Computed values

PBEsol gives palladium-site gold in PdIn (space group Pm-3m) (substituted fraction x = 1/16) an energy of substitution of 0.92 eV.
HSE06 gives nitrogen-site arsenic (site 3 of 7) in Sc$_{4}$In$_{3}$N$_{7}$ (space group Imm2) (substituted fraction x = 1/14) (remark: doubtful: it includes the strain energy of another functional's geometry) an energy of substitution of 3.53 eV.
HSE06 gives Bi substituting for Te (site 4 of 4) in Pb4SnSTe4 (space group Cm) (1 in 12) (remark: doubtful: it includes the strain energy of another functional's geometry) an energy of substitution of 1.49 eV.
r²SCAN+SOC gives silicon-site zinc in BaCuAlSi$_{2}$ (space group I-4m2) (substituted fraction x = 1/10) (remark: doubtful: it includes the strain energy of another functional's geometry) an energy of substitution of 0.04 eV.
PBEsol gives silicon-site germanium in TiNb$_{2}$Si$_{2}$ (space group P4/mbm) (substituted fraction x = 1/12) an energy of substitution of 0.53 eV.
PBEsol predicts that As substituting for P in KNa2Au3P2 (space group R-3m) (1 in 16) has an energy of substitution of 0.08 eV.
r²SCAN gives Co substituting for Ni in LaRhNiP2 (space group Cmme) (1 in 6) an energy of substitution of 0.07 eV.
r²SCAN predicts that cadmium-site gallium (site 5 of 6) in ordered CdS$_{0.5}$Se$_{0.5}$ (space group Pmm2) (substituted fraction x = 1/16) has an energy of substitution of 1.05 eV.
PET-OMat-S (machine-learned potential) gives palladium-site cadmium in Pt$_{5}$Pd (space group P4/mmm) (substituted fraction x = 1/4) an energy of substitution of -0.70 eV.
HSE06 predicts that barium-site lanthanum (site 2 of 2) in 9R-barium ruthenium trioxide (substituted fraction x = 1/6) (remark: doubtful: it includes the strain energy of another functional's geometry) has an energy of substitution of -1.79 eV.
MACE-MPA-0 (machine-learned potential) gives In substituting for Ti (next to 10 Pd and 4 Ti) in Ti3Pd5 (space group P4/mmm) (1 in 12) an energy of substitution of 0.58 eV.
PBEsol predicts that tin-site phosphorus in stannite copper zinc tin selenide (substituted fraction x = 1/4) has an energy of substitution of 1.61 eV.
HSE06+D3(BJ) gives Br substituting for I (3-fold site) in PtPbBi6I12 (space group R-3) (1 in 24) (remark: doubtful: it includes the strain energy of another functional's geometry) an energy of substitution of -0.15 eV.
PBEsol predicts that indium-site magnesium in Zr$_{6}$AgIn (space group Pm-3) (substituted fraction x = 1/4) has an energy of substitution of 1.51 eV.
MS-B86bl predicts that palladium-site gold (next to 10 Pd and 2 V) in VPd$_{8}$ (space group I4/mmm) (substituted fraction x = 1/24) (remark: doubtful: it includes the strain energy of another functional's geometry) has an energy of substitution of 0.05 eV.
HSE06 gives Pb substituting for Bi in Sr5Ga5Bi (space group P-6m2) (1 in 4) an energy of substitution of 0.61 eV.
optB88-vdW gives niobium-site zinc in CrB-type niobium monoboride (substituted fraction x = 1/14) (remark: doubtful: it includes the strain energy of another functional's geometry) an energy of substitution of 3.03 eV.
MACE-MPA-0 (machine-learned potential) gives rhodium-site silver in BaRh$_{2}$In$_{9}$ (space group P6/mmm) (substituted fraction x = 1/4) an energy of substitution of 1.49 eV.
PET-OMAD-S (machine-learned potential) predicts that gallium-site tin (site 2 of 3) in La$_{2}$CuGa$_{4}$Al$_{3}$ (space group C222) (substituted fraction x = 1/12) has an energy of substitution of 0.47 eV.
LDA gives sulfur-site arsenic (2-fold site) in sodium metathioborate (space group R-3c) (substituted fraction x = 1/24) (remark: doubtful: it includes the strain energy of another functional's geometry) an energy of substitution of 3.01 eV.
PBEsol predicts that vanadium-site iridium in scandium orthovanadate (space group C2/c) (substituted fraction x = 1/4) (remark: doubtful: it relaxed to a cell whose proportions differ from the given one's by over 8%) has an energy of substitution of 7.22 eV.
HSE06 predicts that palladium-site zinc in La$_{4}$PdAg$_{3}$ (space group P4/mmm) (substituted fraction x = 1/4) has an energy of substitution of 1.00 eV.
MACE-MPA-0 (machine-learned potential) gives indium-site zinc (site 1 of 2) in ordered In$_{0.75}$Al$_{0.25}$P (space group I-42m) (substituted fraction x = 1/12) an energy of substitution of 0.03 eV.
r²SCAN+rVV10 predicts that molybdenum-site palladium in 2H-molybdenum(IV) selenide (substituted fraction x = 1/8) (remark: doubtful: it includes the strain energy of another functional's geometry) has an energy of substitution of 3.68 eV.
r²SCAN predicts that titanium-site scandium in NiAs-type titanium(II) selenide (space group P6$_{3}$/mmc) (substituted fraction x = 1/18) has an energy of substitution of -0.93 eV.
PBEsol gives platinum-site palladium (next to 12 Pt) in Pt$_{7}$Cu (space group Fm-3m) (substituted fraction x = 1/28) an energy of substitution of 0.01 eV.
optB88-vdW predicts that tellurium-site selenium (site 4 of 4) in NbMo$_{2}$ReTe$_{8}$ (space group Pmm2) (substituted fraction x = 1/32) (remark: doubtful: it includes the strain energy of another functional's geometry) has an energy of substitution of -0.60 eV.
HSE06 gives magnesium-site silver in MgPt$_{2}$Al (space group I4/mmm) (substituted fraction x = 1/8) an energy of substitution of 1.52 eV.
rVV10 predicts that sulfur-site phosphorus (next to 3 Hf) in HfPt$_{2}$S$_{2}$Se$_{4}$ (space group P3m1) (substituted fraction x = 1/8) has an energy of substitution of 2.06 eV.
MS-PBEl gives selenium-site antimony (site 3 of 4) in Ta$_{3}$RuSe$_{8}$ (space group Cm) (substituted fraction x = 1/16) (remark: doubtful: it includes the strain energy of another functional's geometry) an energy of substitution of 1.94 eV.
r²SCAN predicts that silicon-site aluminum (6-fold site) in SrAu$_{3}$Si$_{2}$ (space group P-1) (substituted fraction x = 1/8) has an energy of substitution of -0.66 eV.
rMS-RPBEl gives Ag substituting for Mg in MgY2Te4 (space group I41/amd) (1 in 4) (remark: doubtful: it includes the strain energy of another functional's geometry) an energy of substitution of 2.18 eV.